| Compound | Case | Method | Remark | Result |
|---|---|---|---|---|
| Rh(C2H4)(acac) adsorbed on Rh(100) | acac: acetylacetonate | r2SCAN+rVV10//rev-vdW-DF2 | the same calculation in rev-vdW-DF2 missed its lab check | formation energy (against Rh(s), CH4(g), H2O(g) and H2(g)) 5.52 eV |
| In–N bond cleavage in InCl₂(H₂O)-NH₂ (a cluster model of InN) by OH⁻ in aqueous solution | 3 further explicit waters, etchant at 1 mol/L, hydrolysis | ωB97M-V/SMD//B3LYP-D4 | this method missed its lab check; includes the metal's uptake of water; the metal may hold too few waters | Gibbs energy of the product complex relative to the separated reactants (25 °C) -21.3 kJ/mol |
| amorphous oxide with a metal composition of In:Ga:Zn = 1:1:2 | Ga atom (bonded to 4 O at 1.81 to 1.86 Å), defect-free, quenched sample 7 | r²SCAN | such values missed their lab check; a learned potential made the glass | quadrupole coupling C_Q of ⁷¹Ga 9.7 MHz; field-gradient asymmetry η 0.88 |
| hydroxylated wurtzite ZnO(0001) (5.6 bridging OH nm⁻²) | reaction O-Ga(NMe2)2* + H2O → O-Ga(NMe2)(OH)* + HNMe2 (co-reactant's ligand exchange; following O-H* + Ga(NMe2)3 → O-Ga(NMe2)2* + HNMe2; the grafted Ga is bonded to one O and one OH of the surface), 1.08 nm² cell | transition-state theory on r2SCAN+rVV10 | this method missed its lab check on barriers; a higher saddle may lie on the way; a lower path may exist; the barrier may be largely the molecule's release from another site; the polar slab has an unscreened field | log10 of the rate of crossing the barrier in s⁻¹ (from the gas at 1 Torr, per free site, 300 °C) 3.1; log10 of the rate of crossing the barrier in s⁻¹ (from the gas at 1 Torr, per free site, 400 °C) 2.9; log10 of the rate constant of crossing the barrier in s⁻¹ (from the adsorbed state, 100 °C) -2.1; log10 of the rate constant of crossing the barrier in s⁻¹ (from the adsorbed state, 200 °C) 1.2; log10 of the rate constant of crossing the barrier in s⁻¹ (from the adsorbed state, 300 °C) 3.3; log10 of the rate constant of crossing the barrier in s⁻¹ (from the adsorbed state, 400 °C) 4.9 |
| amorphous SiO₂ surface with an OH density of 4.1 nm⁻² | etch step (*O)3SiF + HF(g) + NH3(g) → (*O)2SiF2 + *OH + NH3(g) (HF breaking the Si-O back bond, with NH3 as the proton's relay), at a site where one Si atom starts bonded to F at 1.59, O at 1.60, O at 1.63, O at 1.63 Å, 1.45 nm² cell | r2SCAN+rVV10 | not checked against measurements; a proton is already shared or passed in the adsorbed state; one patch of a glass that a learned potential made; one site of one small amorphous model; the reference surface relaxed to a lower form; the surface is metastable, as it has a lower form | co-adsorption energy of both molecules before reaction (negative if bound) -1.75 eV |
| amorphous In-Ga oxide (In:Ga = 1:2) | O atom (neighbours Ga at 1.82 Å (which has 5 O), In at 2.10 Å (5 O), In at 2.21 Å (5 O)), defect-free, quenched sample 8, 1 eV broadening, energy scale calibrated to ZnO's measured peak | LAK with a full core hole on r2SCAN geometries | not checked against measurements; a learned potential made the glass | peak cross-section of the O K-edge absorption (1st of 4 peaks) 1.22 Mb; peak cross-section of the O K-edge absorption (2nd of 4 peaks) 0.97 Mb; peak cross-section of the O K-edge absorption (3rd of 4 peaks) 0.76 Mb; peak cross-section of the O K-edge absorption (4th of 4 peaks) 0.33 Mb |
| amorphous In-Ga-Zn oxide (In:Ga:Zn = 3:1:1) | Zn atom (bonded to 3 O; to 4 O without the defect; 1.99 Å from the defect) at an O vacancy with one H 3.9 Å away (charge -1; as H on metal; the missing O was bonded to 2 In and 1 Zn; the metals nearest to the vacant site are Ga at 1.1 Å, Zn at 1.8 Å, Zn at 2.0 Å, In at 3.3 Å and Zn at 3.4 Å) | HSE06 on r2SCAN geometries | such values missed their lab check; a learned potential made the glass; it may ionize in a larger cell; metals trap two of the electrons, and in HSE06 such forms are almost never as stable as charge +1 | quadrupole coupling C_Q of ⁶⁷Zn 36.8 MHz |
| Ti-substituted Pca2₁ ZrO₂, 12.5% of cation sites | clamped to the polar phase's (001) plane at -2% biaxial strain, in its own lowest orientation, one quasi-random Zr28Ti4O64 cell | r2SCAN+rVV10 | - | mean Bader charge of Ti 2.35 e; mean Bader charge of Zr 2.69 e; mean Bader charge of O -1.32 e |
| amorphous In-Ga-O with In:Ga = 1:5 | H atom (neighbours Ga at 1.58 Å (which has 4 O); nearest O at 2.56 and 2.73 Å) at an O vacancy holding two H (charge +2; as one H on metal and a hydroxyl; the missing O was bonded to 3 Ga; nearest metals Ga at 1.9 Å, Ga at 2.2 Å, Ga at 2.3 Å, In at 3.5 Å and Ga at 3.7 Å) | HSE06 on r2SCAN geometries | such values missed their lab check, which had only other elements; a learned potential made the glass | quadrupole coupling C_Q of ²H 0.083 MHz; field-gradient asymmetry η 0.07 |
| Al-terminated Al₃Ti(110) with one Al atom in the surface plane replaced by Sc | - | rev-vdW-DF2 | - | height of Sc above the clean surface's top atoms 0.43 Å; displacement of Sc from the lattice site 0.43 Å; distance from Sc to the nearest Al 2.82 Å; distance from Sc to the nearest Ti 3.06 Å; Bader charge of Sc 1.08 e; largest displacement of a host atom 0.15 Å |
| β-Si₃N₄(0001) surface with 6.0 NH₂/nm² and 6.0 NH/nm² | reaction NH2* + H2O2 → OOH* + NH3 (surface group's replacement), 1.50 nm² cell | r2SCAN+rVV10 | - | zero-point correction to the adsorption energy before reaction 0.08 eV; zero-point correction to the reaction energy (from the separated reactants to the separated products) -0.04 eV |
| Si₀.₅Ge₀.₅(100)-p(2×2) (clean, buckled dimers) | one impact of a neutral 50 eV Ar atom, incident at 55° from the normal, on a line that passes 1.65 Å from Ge at the top and 1.99 Å from Ge 1.5 Å below the top, slab at 0 K | r2SCAN molecular dynamics | not checked against measurements; one trajectory, not a mean | kinetic energy of the reflected Ar 34.95 eV; share of its energy that the reflected Ar keeps 69.9 %; exit angle of the reflected Ar (from the normal) 61 degrees; scattering angle of the reflected Ar (from its incident direction) 65 degrees |